Relaxed structures from a DFT study of these cases:
- La on Si's site with added H near the interface of nitrided SiO2 on the polar faces of 4H-SiC
- La on Si's site near the interface of nitrided SiO2 on the polar faces of 4H-SiC

They can include metastable forms and reference structures, such as a clean host or a free molecule. Learned potentials proposed many of the starting structures, and made any amorphous part.

A periodic cell (C83H3LaN13O62Si121, charge +4, net moment 1 μB), relaxed in r2SCAN:
283
Lattice="11.0972 0 0 -0.4268 11.089 0 -0.4669 -0.38 26.8402" pbc="T T T"
C 7.98 0.711 0.519
C 3.257 7.258 0.629
C 0.225 7.925 0.633
C 2.012 2.063 0.704
C 6.315 6.519 0.725
C 10.118 2.947 0.774
C 1.201 5.049 0.843
N 5.397 9.582 0.849
N 4.996 1.385 0.905
N 8.378 8.793 0.876
N 2.447 10.267 0.929
N 10.538 10.977 0.885
N 7.081 3.616 0.951
N 4.178 4.28 0.961
N 9.232 5.833 0.991
Si 7.103 10.029 1.216
Si 1.567 0.342 1.334
Si 9.714 1.149 1.274
Si 6.675 1.907 1.313
Si 3.742 2.585 1.332
Si 5.026 7.89 1.264
Si 1.993 8.599 1.32
Si 10.042 9.312 1.271
Si 4.136 10.779 1.335
Si 0.749 3.325 1.401
Si 8.763 4.136 1.398
Si 5.825 4.772 1.409
Si 2.926 5.489 1.405
Si -0.171 6.232 1.438
Si 8.045 7.091 1.387
C 1.569 0.383 3.232
C 9.676 1.138 3.192
C 6.701 1.863 3.215
C 3.704 2.595 3.24
C 4.977 7.779 3.172
C 1.99 8.499 3.203
C 10.123 9.238 3.189
C 7.12 10.033 3.159
C 4.135 10.742 3.231
C 0.733 3.338 3.276
C 8.817 4.095 3.274
C 5.843 4.837 3.281
C 2.871 5.567 3.273
C -0.13 6.292 3.289
C 7.964 7.063 3.262
Si 6.269 0.152 3.849
Si 6.688 8.309 3.838
Si 3.704 9.021 3.845
Si 0.712 9.752 3.85
Si 8.824 10.496 3.815
Si 3.275 0.878 3.867
Si 0.288 1.61 3.859
Si 8.394 2.361 3.858
Si 5.418 3.095 3.867
Si 2.441 3.833 3.887
Si 10.53 4.566 3.892
Si 7.543 5.333 3.898
Si 4.569 6.067 3.883
Si 1.579 6.785 3.879
Si 9.679 7.538 3.879
C 8.825 10.484 5.729
C 6.271 0.146 5.756
C 3.281 0.878 5.769
C 0.29 1.612 5.76
C 8.398 2.362 5.758
C 5.43 3.103 5.758
C 2.437 3.84 5.774
C 10.53 4.58 5.773
C 7.544 5.332 5.784
C 4.567 6.07 5.779
C 1.574 6.791 5.774
C 9.675 7.537 5.767
C 6.681 8.289 5.753
C 3.702 9.01 5.754
C 0.718 9.74 5.756
Si 1.573 0.376 6.376
Si 9.675 1.117 6.357
Si 6.701 1.866 6.391
Si 3.734 2.608 6.365
Si 0.718 3.348 6.363
Si 8.821 4.089 6.384
Si 5.844 4.829 6.401
Si 2.865 5.564 6.396
Si -0.14 6.304 6.388
Si 7.967 7.052 6.397
Si 4.985 7.787 6.402
Si 1.998 8.507 6.387
Si 10.104 9.251 6.374
Si 7.121 10.002 6.384
Si 4.143 10.735 6.378
C 9.659 1.124 8.237
C 3.747 2.62 8.241
C 0.706 3.363 8.243
C 1.571 0.377 8.303
C 6.69 1.873 8.293
C 8.811 4.099 8.266
C 5.837 4.833 8.298
C 2.861 5.565 8.29
C -0.148 6.315 8.277
C 7.965 7.051 8.298
C 4.978 7.786 8.306
C 1.99 8.503 8.286
C 10.1 9.251 8.264
C 7.115 10.002 8.29
C 4.145 10.739 8.279
Si 2.036 2.143 8.781
Si 10.079 2.846 8.838
Si 10.918 -0.117 8.881
Si 7.967 0.637 8.918
Si 4.986 1.374 8.916
Si 7.118 3.601 8.924
Si 4.139 4.336 8.927
Si 1.145 5.101 8.879
Si 9.251 5.813 8.92
Si 6.261 6.553 8.936
Si 3.277 7.28 8.943
Si 0.276 8.027 8.923
Si 8.396 8.772 8.925
Si 5.414 9.5 8.937
Si 2.45 10.214 8.882
C 2.12 2.401 10.581
C 10.07 2.843 10.706
C 2.629 10.027 10.748
C 10.316 10.935 10.713
C 7.933 0.646 10.829
C 4.968 1.375 10.841
C 7.122 3.605 10.827
C 1.139 5.14 10.772
C 9.251 5.808 10.83
C 6.256 6.552 10.839
C 0.26 8.031 10.847
C 8.375 8.761 10.833
C 4.15 4.36 10.856
C 3.273 7.258 10.865
C 5.418 9.482 10.857
Si 0.673 3.399 11.182
Si 9.639 1.161 11.422
Si 8.843 4.077 11.439
Si 6.68 1.894 11.462
Si 3.758 2.654 11.499
Si 5.87 4.838 11.494
Si 2.829 5.543 11.511
Si -0.159 6.3 11.498
Si 7.966 7.04 11.453
Si 4.975 7.753 11.515
Si 1.96 8.437 11.517
Si 10.07 9.259 11.473
Si 7.117 10.008 11.478
Si 4.196 10.739 11.516
La 1.562 0.52 11.879
C 0.752 3.213 12.925
C 9.746 1.162 13.343
C 6.68 1.889 13.33
C 7.986 7.062 13.316
C 3.655 2.586 13.44
C 8.896 4.052 13.356
C 5.891 4.835 13.398
C 2.81 5.51 13.437
C -0.138 6.25 13.439
C 4.952 7.73 13.433
C 1.941 8.518 13.406
C 10.128 9.326 13.411
C 7.101 10.016 13.366
C 4.092 10.735 13.429
Si 8.408 2.362 13.943
Si 2.205 3.758 13.936
Si -0.394 4.398 13.904
Si 7.649 5.333 13.947
Si 6.268 0.177 14.011
Si 5.445 3.14 14.046
Si 9.661 7.576 13.996
Si 6.687 8.265 14.004
Si 3.668 8.975 13.986
Si 8.803 10.549 13.977
Si 4.545 5.967 14.083
Si 1.544 6.721 14.126
Si 0.275 1.887 14.183
C 1.541 0.445 14.291
Si 3.381 0.913 14.295
Si 0.682 9.677 14.287
C 0.704 3.439 15.258
H 6.698 8.262 15.482
O 8.466 2.187 15.573
O 7.929 5.433 15.553
O 3.456 8.911 15.6
O 8.626 10.736 15.608
N 6.389 0.434 15.739
O 4.536 5.68 15.709
N 9.495 7.748 15.701
N 5.465 3.146 15.788
O 3.786 1.015 15.853
N 1.613 6.733 15.893
N 0.731 9.309 15.97
Si 8.015 0.757 16.25
H 0.686 3.471 16.344
Si 5.231 1.53 16.429
Si 2.159 8.334 16.4
Si 8.966 6.284 16.466
O 10.335 5.398 16.7
Si 5.024 4.527 16.781
Si 10.431 8.699 16.82
Si 0.588 6.18 17.232
O 7.994 0.89 17.816
O 3.911 3.922 17.825
O 6.12 5.209 17.75
O 8.231 6.761 17.782
O -0.001 7.594 17.8
O 2.657 8.248 17.896
O 9.71 9.637 17.902
O 5.117 1.625 18.032
O 1.158 5.575 18.633
Si 6.88 6.374 18.579
O 5.979 7.71 18.699
O 0.334 0.596 18.798
Si 4.048 2.617 18.807
O 2.615 1.892 18.921
Si 7.655 0.418 19.332
O 2.088 10.331 19.31
O 6.072 10.361 19.345
Si 10.027 10.466 19.263
Si 2.514 8.78 19.415
Si 1.782 0.671 19.537
Si 5.577 8.859 19.773
O 9.049 -0.175 19.852
O 7.443 5.832 19.978
O 10.161 6.206 20.145
Si 0.7 6.319 20.058
O 1.47 7.767 20.14
O 3.99 8.779 20.054
O 7.41 1.769 20.171
O 4.598 2.917 20.277
O -0.354 9.777 20.576
Si 8.817 5.536 20.79
O 8.934 3.914 20.91
O 1.49 0.809 21.138
O 6.297 8.45 21.153
Si 7.927 2.731 21.383
O 1.215 5.568 21.404
Si 5.131 2.654 21.779
Si 0.242 10.659 21.826
O 6.558 3.397 21.962
O 5.402 1.09 22.139
O 8.596 6.183 22.248
O 7.607 10.45 22.186
O 8.673 1.856 22.528
Si 6.622 9.226 22.516
O 10.564 0.071 22.759
O 4 3.146 22.807
O 1.276 9.885 22.809
Si 9.01 0.345 23.001
Si 1.316 5.758 22.994
O 5.292 9.812 23.219
O 2.374 6.913 23.418
Si 5.269 0.241 23.508
Si 7.738 6.653 23.506
O 7.328 8.199 23.506
O 1.834 4.382 23.634
O 6.412 5.731 23.674
O -0.073 6.153 23.72
O 3.72 0.22 23.902
Si 3.199 3.669 24.085
Si 2.032 10.358 24.162
O 8.674 0.036 24.581
O 6.149 0.863 24.748
Si 2.994 7.543 24.748
O 4.209 4.696 24.84
Si 5.307 5.871 24.822
O 8.652 6.573 24.833
O 4.585 7.326 24.752
O 2.542 9.051 24.962
O 1.494 0.127 25.134
O 2.67 2.532 25.111
Si 10.134 6.052 25.051
O -0.053 2.175 25.192
O 8.253 2.397 25.339
Si 7.607 0.88 25.467
O 9.989 4.488 25.459
Si 1.419 1.655 25.658
Si 9.728 2.921 25.784
O 2.514 6.691 26.11
O -0.251 7.177 26.098
O 6.154 5.893 26.209
H 0.782 4.663 26.592

A periodic cell (C83H3LaN13O62Si121, net moment 1 μB), relaxed in r2SCAN:
283
Lattice="11.0972 0 0 -0.4268 11.089 0 -0.4669 -0.38 26.8402" pbc="T T T"
C 7.981 0.709 0.534
C 2.016 2.063 0.719
C 6.331 6.523 0.749
C 3.275 7.291 0.69
C 0.2 7.954 0.681
C 10.122 2.946 0.793
N 4.993 1.385 0.916
C 1.205 5.061 0.861
N 8.366 8.793 0.877
N 5.393 9.574 0.859
N 2.437 10.256 0.94
N 10.535 10.978 0.895
N 7.084 3.617 0.961
N 4.181 4.287 0.971
N 9.24 5.831 0.994
Si 7.094 10.014 1.243
Si 9.722 1.143 1.305
Si 6.67 1.911 1.338
Si 5.016 7.859 1.272
Si 1.982 8.557 1.328
Si 10.038 9.295 1.289
Si 1.566 0.33 1.363
Si 3.745 2.593 1.363
Si 0.754 3.337 1.428
Si 8.767 4.144 1.42
Si 5.83 4.782 1.43
Si 2.933 5.517 1.424
Si 8.039 7.083 1.394
Si 4.126 10.766 1.357
Si -0.169 6.254 1.457
C 9.674 1.144 3.21
C 6.695 1.867 3.23
C 4.981 7.778 3.187
C 1.979 8.504 3.226
C 10.116 9.247 3.204
C 7.118 10.037 3.169
C 4.129 10.743 3.245
C 1.566 0.386 3.251
C 3.697 2.595 3.261
C 0.733 3.338 3.296
C 8.819 4.098 3.287
C 5.84 4.833 3.297
C 2.869 5.565 3.291
C -0.132 6.29 3.306
C 7.967 7.064 3.265
Si 6.687 8.306 3.845
Si 8.824 10.496 3.833
Si 6.268 0.149 3.861
Si 3.271 0.876 3.899
Si 0.292 1.61 3.893
Si 8.391 2.365 3.874
Si 5.407 3.095 3.897
Si 2.44 3.832 3.918
Si 10.534 4.566 3.918
Si 7.542 5.336 3.909
Si 4.568 6.07 3.898
Si 1.578 6.788 3.897
Si 9.677 7.542 3.889
Si 3.701 9.012 3.852
Si 0.712 9.752 3.875
C 8.823 10.494 5.735
C 6.271 0.148 5.756
C 3.273 0.878 5.801
C 0.292 1.614 5.793
C 8.389 2.369 5.761
C 5.402 3.098 5.792
C 2.43 3.836 5.806
C 10.533 4.574 5.801
C 7.536 5.334 5.787
C 4.56 6.072 5.787
C 1.572 6.79 5.782
C 9.672 7.539 5.767
C 6.681 8.293 5.753
C 3.703 9.011 5.755
C 0.718 9.754 5.779
Si 1.573 0.386 6.45
Si 9.664 1.133 6.373
Si 6.689 1.869 6.397
Si 3.699 2.6 6.437
Si 0.719 3.342 6.422
Si 8.811 4.097 6.393
Si 5.83 4.833 6.407
Si 2.857 5.566 6.415
Si -0.144 6.313 6.397
Si 7.961 7.059 6.396
Si 4.983 7.794 6.404
Si 1.998 8.512 6.391
Si 10.099 9.26 6.376
Si 7.12 10.009 6.388
Si 4.145 10.736 6.389
C 9.653 1.148 8.237
C 10.095 9.255 8.245
C 6.682 1.875 8.283
C 3.691 2.598 8.34
C 0.703 3.361 8.315
C 8.798 4.111 8.265
C 5.821 4.832 8.292
C 2.856 5.558 8.3
C -0.152 6.328 8.276
C 7.958 7.057 8.287
C 4.983 7.787 8.3
C 2.001 8.498 8.266
C 7.124 10.005 8.284
C 4.165 10.735 8.269
C 1.575 0.381 8.39
Si 10.891 -0.11 8.889
Si 7.962 0.645 8.914
Si 4.987 1.36 8.93
Si 10.065 2.871 8.864
Si 7.097 3.603 8.907
Si 1.13 5.111 8.903
Si 9.243 5.83 8.908
Si 6.258 6.552 8.928
Si 3.281 7.279 8.934
Si 0.286 8.058 8.901
Si 8.402 8.778 8.917
Si 5.427 9.5 8.943
Si 2.494 10.185 8.92
Si 1.976 2.148 9.008
Si 4.13 4.325 8.953
C 9.961 2.887 10.71
C 2.756 9.947 10.703
C 10.192 10.933 10.665
C 7.918 0.655 10.81
C 5.026 1.321 10.828
C 7.062 3.609 10.797
C 1.111 5.223 10.759
C 9.248 5.837 10.816
C 6.27 6.538 10.828
C 3.312 7.196 10.838
C 0.295 8.128 10.812
C 8.384 8.737 10.82
C 2.173 2.339 10.919
C 4.165 4.328 10.862
C 5.5 9.454 10.855
Si 9.617 1.164 11.366
Si 6.695 1.879 11.441
Si 8.739 4.107 11.402
Si 7.958 7.05 11.435
Si 10.036 9.284 11.428
Si 3.881 2.597 11.515
Si 0.243 3.784 11.51
Si 5.845 4.844 11.471
Si 2.84 5.52 11.452
Si -0.149 6.422 11.45
Si 4.999 7.74 11.484
Si 2.062 8.415 11.455
Si 7.153 10.003 11.452
Si 4.237 10.668 11.471
La 1.571 0.149 11.691
C 1.445 2.677 12.181
C 9.781 1.2 13.257
C 6.742 1.889 13.318
C 8.798 4.095 13.309
C 7.991 7.087 13.308
C 7.148 10.03 13.348
C 3.825 2.56 13.446
C 5.891 4.842 13.384
C 2.81 5.486 13.356
C -0.156 6.389 13.386
C 4.97 7.715 13.412
C 1.979 8.506 13.38
C 10.157 9.368 13.393
C 4.148 10.709 13.413
Si 2.316 3.664 13.6
Si 10.598 4.552 13.573
Si 0.447 1.754 13.787
Si 8.463 2.384 13.902
Si 7.616 5.367 13.927
Si 8.856 10.591 13.928
Si 6.303 0.174 13.973
Si 5.515 3.132 14.037
Si 4.535 5.948 14.035
Si 9.664 7.646 13.966
Si 6.697 8.285 13.975
Si 3.697 8.969 13.957
Si 1.553 6.713 14.062
C 1.61 0.421 14.179
Si 3.382 0.879 14.244
Si 0.739 9.735 14.284
C 0.685 3.438 14.584
O 8.528 2.215 15.542
O 7.915 5.439 15.54
H 6.703 8.285 15.457
O 3.491 8.86 15.583
O 8.685 10.767 15.573
N 6.448 0.436 15.717
H 0.625 3.474 15.669
O 4.527 5.654 15.676
N 9.506 7.732 15.69
O 3.844 1.003 15.814
N 5.542 3.143 15.794
N 1.64 6.669 15.854
N 0.763 9.253 15.958
Si 8.07 0.783 16.195
Si 2.175 8.282 16.339
Si 5.272 1.518 16.384
Si 9.006 6.249 16.417
O 10.37 5.338 16.641
Si 5.039 4.51 16.737
Si -0.62 8.656 16.787
Si 0.615 6.131 17.179
O 6.101 5.221 17.739
O 8.056 0.904 17.777
O 3.933 3.897 17.802
O 8.298 6.676 17.777
O 0.007 7.528 17.779
O 2.665 8.184 17.853
O 9.756 9.583 17.898
O 5.149 1.599 18.003
Si 6.915 6.359 18.536
O 1.158 5.536 18.616
O 6.054 7.726 18.654
O 0.336 0.577 18.797
Si 4.073 2.581 18.759
O 2.636 1.853 18.884
Si 10.041 10.431 19.241
Si 7.682 0.412 19.268
O 2.091 10.293 19.269
O 6.084 10.368 19.291
Si 2.528 8.741 19.351
Si 1.801 0.638 19.5
Si 5.603 8.862 19.717
O 9.052 -0.216 19.817
O 7.435 5.825 19.963
Si 0.699 6.303 20.024
O 4.014 8.758 19.981
O 7.43 1.746 20.139
O 10.157 6.193 20.13
O 1.485 7.747 20.106
O 4.592 2.87 20.251
O -0.349 9.769 20.579
Si 8.811 5.521 20.766
O 8.93 3.895 20.873
O 1.528 0.784 21.107
O 6.303 8.473 21.113
Si 7.922 2.714 21.352
O 1.194 5.585 21.399
Si 5.121 2.634 21.756
Si 0.256 10.662 21.816
O 6.55 3.386 21.915
O 5.423 1.08 22.136
O 8.582 6.139 22.231
O 7.647 10.428 22.177
O 8.655 1.848 22.511
Si 6.641 9.215 22.491
O 10.576 0.109 22.732
O 3.99 3.124 22.783
O 1.274 9.891 22.814
Si 9.017 0.347 23.003
Si 1.291 5.763 23
O 5.321 9.81 23.201
O 2.342 6.914 23.434
Si 5.289 0.233 23.51
Si 7.728 6.61 23.497
O 7.335 8.163 23.457
O 1.827 4.368 23.588
O 6.394 5.706 23.662
O -0.102 6.128 23.725
O 3.735 0.212 23.879
Si 3.187 3.662 24.066
Si 2.046 10.352 24.17
O 8.678 0.029 24.574
O 6.169 0.85 24.744
O 4.582 7.318 24.685
O 4.202 4.682 24.802
Si 5.296 5.867 24.827
O 8.631 6.534 24.815
Si 2.983 7.514 24.784
O 2.569 9.049 24.943
O 1.51 0.131 25.127
O 2.657 2.525 25.087
Si 10.125 6.054 25.089
O -0.053 2.16 25.205
O 8.268 2.377 25.341
Si 7.62 0.866 25.498
O 9.985 4.471 25.453
Si 1.421 1.651 25.686
Si 9.734 2.915 25.815
O 2.52 6.691 26.113
O -0.288 7.151 26.11
O 6.135 5.878 26.201
H 0.785 4.68 26.611

A periodic cell (C83H3LaN13O62Si121, charge -1), relaxed in r2SCAN:
283
Lattice="11.0972 0 0 -0.4268 11.089 0 -0.4669 -0.38 26.8402" pbc="T T T"
C 7.979 0.714 0.537
C 2.014 2.069 0.722
C 3.274 7.296 0.695
C 0.198 7.96 0.685
C 10.12 2.952 0.797
C 6.328 6.529 0.755
N 4.991 1.39 0.918
C 1.203 5.067 0.863
N 8.364 8.798 0.879
N 5.391 9.578 0.861
N 2.436 10.261 0.941
N 10.533 10.983 0.896
N 7.082 3.623 0.962
N 4.179 4.293 0.972
N 9.238 5.837 0.995
Si 9.72 1.148 1.313
Si 6.667 1.917 1.345
Si 5.014 7.865 1.283
Si 1.981 8.562 1.335
Si 10.035 9.301 1.297
Si 7.092 10.018 1.251
Si 1.564 0.335 1.371
Si 3.744 2.599 1.372
Si 0.752 3.343 1.435
Si 8.764 4.151 1.428
Si 5.827 4.788 1.438
Si 2.931 5.523 1.432
Si 8.037 7.089 1.401
Si 4.125 10.771 1.365
Si -0.171 6.26 1.464
C 9.672 1.15 3.212
C 6.693 1.872 3.232
C 4.979 7.784 3.192
C 1.978 8.509 3.228
C 10.114 9.252 3.207
C 7.116 10.042 3.172
C 4.127 10.748 3.248
C 1.564 0.392 3.253
C 3.695 2.601 3.263
C 0.731 3.345 3.298
C 8.817 4.104 3.29
C 5.838 4.839 3.3
C 2.867 5.571 3.294
C -0.134 6.297 3.308
C 7.965 7.07 3.269
Si 8.822 10.502 3.842
Si 6.266 0.155 3.87
Si 3.269 0.881 3.907
Si 0.29 1.616 3.9
Si 8.389 2.371 3.882
Si 5.405 3.1 3.906
Si 2.438 3.837 3.928
Si 10.532 4.573 3.926
Si 7.539 5.342 3.918
Si 4.565 6.075 3.908
Si 1.576 6.794 3.906
Si 9.675 7.548 3.897
Si 6.685 8.312 3.855
Si 3.698 9.018 3.862
Si 0.71 9.757 3.883
C 8.821 10.5 5.739
C 6.27 0.154 5.76
C 3.272 0.883 5.801
C 0.289 1.62 5.791
C 8.388 2.375 5.764
C 5.401 3.104 5.795
C 2.428 3.841 5.81
C 10.53 4.581 5.801
C 7.533 5.34 5.792
C 4.557 6.077 5.792
C 1.57 6.795 5.786
C 9.67 7.545 5.772
C 6.679 8.299 5.758
C 3.7 9.017 5.759
C 0.716 9.759 5.778
Si 9.665 1.139 6.383
Si 6.688 1.876 6.408
Si 0.716 3.347 6.434
Si 8.81 4.103 6.403
Si 5.827 4.838 6.42
Si 2.854 5.569 6.428
Si -0.146 6.318 6.409
Si 7.96 7.065 6.407
Si 4.979 7.8 6.415
Si 1.994 8.518 6.402
Si 10.099 9.266 6.387
Si 7.118 10.015 6.399
Si 4.141 10.744 6.4
Si 1.57 0.392 6.46
Si 3.697 2.603 6.451
C 9.654 1.153 8.241
C 10.095 9.262 8.25
C 6.684 1.881 8.287
C 3.693 2.601 8.338
C 0.7 3.365 8.311
C 8.796 4.118 8.27
C 5.818 4.837 8.299
C 2.853 5.562 8.307
C -0.153 6.333 8.282
C 7.955 7.064 8.294
C 4.98 7.793 8.306
C 1.997 8.506 8.27
C 7.122 10.011 8.29
C 4.163 10.743 8.271
C 1.573 0.392 8.374
Si 10.903 -0.1 8.896
Si 7.966 0.652 8.923
Si 4.986 1.367 8.939
Si 10.069 2.877 8.873
Si 7.096 3.609 8.917
Si 1.127 5.106 8.914
Si 9.242 5.835 8.918
Si 6.255 6.557 8.938
Si 3.275 7.286 8.946
Si 0.285 8.064 8.912
Si 8.403 8.786 8.927
Si 2.486 10.202 8.932
Si 4.124 4.322 8.967
Si 5.421 9.508 8.954
Si 1.978 2.159 9.05
C 10.628 -0.15 10.668
C 9.962 2.895 10.714
C 2.761 9.948 10.7
C 7.926 0.662 10.815
C 5.044 1.327 10.831
C 7.065 3.617 10.803
C 1.11 5.228 10.765
C 9.244 5.845 10.822
C 6.268 6.543 10.835
C 3.309 7.197 10.845
C 0.293 8.128 10.819
C 8.389 8.744 10.828
C 2.172 2.265 10.886
C 4.166 4.322 10.872
C 5.503 9.461 10.862
Si 9.627 1.171 11.368
Si 6.698 1.885 11.443
Si 8.745 4.112 11.411
Si 7.956 7.056 11.441
Si 10.045 9.296 11.435
Si 3.839 2.571 11.491
Si 0.248 3.792 11.528
Si 5.839 4.844 11.474
Si 2.84 5.515 11.454
Si -0.15 6.42 11.46
Si 4.995 7.747 11.487
Si 2.061 8.428 11.458
Si 7.156 10.012 11.456
Si 4.232 10.677 11.466
La 1.58 0.168 11.739
C 1.438 2.685 12.179
C 9.782 1.208 13.261
C 6.739 1.894 13.322
C 8.783 4.103 13.319
C 7.985 7.092 13.316
C 3.813 2.557 13.446
C 5.881 4.847 13.388
C 2.808 5.495 13.358
C -0.164 6.402 13.395
C 4.966 7.722 13.417
C 1.974 8.511 13.393
C 10.15 9.373 13.407
C 7.146 10.038 13.354
C 4.14 10.715 13.421
Si 2.304 3.669 13.578
Si 10.586 4.561 13.559
Si 0.463 1.774 13.774
Si 8.462 2.39 13.903
Si 7.604 5.37 13.931
Si 8.857 10.602 13.93
Si 6.296 0.18 13.971
Si 5.5 3.132 14.026
Si 4.527 5.955 14.033
Si 9.659 7.653 13.971
Si 6.693 8.294 13.976
Si 3.691 8.974 13.961
Si 1.547 6.716 14.06
C 1.597 0.425 14.233
Si 3.367 0.885 14.261
Si 0.732 9.75 14.303
C 0.681 3.457 14.58
O 8.523 2.222 15.547
O 7.898 5.444 15.55
H 6.698 8.294 15.459
O 3.491 8.854 15.592
O 8.684 10.771 15.58
N 6.448 0.44 15.721
H 0.634 3.497 15.665
O 4.527 5.665 15.682
N 9.501 7.728 15.702
O 3.844 1.005 15.831
N 5.536 3.148 15.792
N 1.634 6.659 15.863
N 0.76 9.24 15.978
Si 8.07 0.789 16.191
Si 2.172 8.272 16.339
Si 5.274 1.524 16.381
Si 8.997 6.245 16.419
Si 5.032 4.513 16.73
O 10.357 5.332 16.66
Si -0.621 8.645 16.796
Si 0.607 6.125 17.179
O 8.058 0.906 17.778
O 3.925 3.901 17.802
O 6.088 5.214 17.751
O 8.292 6.67 17.786
O 0 7.516 17.797
O 2.666 8.172 17.858
O 9.751 9.572 17.912
O 5.158 1.608 18.007
Si 6.907 6.354 18.535
O 1.152 5.528 18.622
O 6.046 7.723 18.659
O 0.332 0.576 18.801
Si 4.072 2.584 18.751
O 2.638 1.849 18.884
Si 10.036 10.429 19.243
Si 7.68 0.414 19.262
Si 2.526 8.736 19.348
O 2.085 10.288 19.271
O 6.084 10.367 19.293
Si 1.799 0.636 19.495
Si 5.599 8.863 19.716
O 9.05 -0.208 19.823
O 7.424 5.827 19.97
Si 0.692 6.305 20.019
O 4.01 8.762 19.987
O 7.422 1.745 20.14
O 10.149 6.195 20.137
O 1.483 7.747 20.113
O 4.581 2.874 20.252
O -0.355 9.772 20.587
Si 8.803 5.523 20.766
O 8.922 3.896 20.874
O 1.529 0.786 21.105
O 6.298 8.475 21.115
Si 7.915 2.714 21.35
O 1.185 5.588 21.4
Si 5.114 2.636 21.753
Si 0.254 10.668 21.816
O 6.543 3.387 21.914
O 5.416 1.083 22.136
O 8.576 6.137 22.235
O 7.651 10.424 22.182
O 8.646 1.849 22.511
Si 6.639 9.216 22.492
O 10.576 0.121 22.734
O 3.985 3.127 22.784
O 1.271 9.899 22.817
Si 9.015 0.35 23.006
Si 1.283 5.768 22.999
O 5.322 9.816 23.203
O 2.333 6.918 23.435
Si 5.288 0.238 23.512
Si 7.724 6.609 23.501
O 7.328 8.161 23.459
O 1.823 4.373 23.587
O 6.391 5.704 23.667
O -0.109 6.13 23.728
O 3.735 0.215 23.883
Si 3.181 3.665 24.066
Si 2.043 10.358 24.173
O 8.676 0.032 24.576
O 6.17 0.856 24.743
O 4.577 7.32 24.672
O 4.197 4.686 24.801
Si 5.291 5.871 24.83
O 8.628 6.537 24.817
Si 2.979 7.517 24.785
O 2.567 9.053 24.941
O 1.508 0.137 25.128
O 2.652 2.528 25.085
Si 10.122 6.057 25.096
O -0.055 2.164 25.208
O 8.268 2.38 25.341
Si 7.619 0.869 25.506
O 9.981 4.473 25.453
Si 1.418 1.656 25.693
Si 9.732 2.918 25.823
O 2.523 6.695 26.115
O -0.291 7.156 26.111
O 6.127 5.889 26.203
H 0.785 4.687 26.614
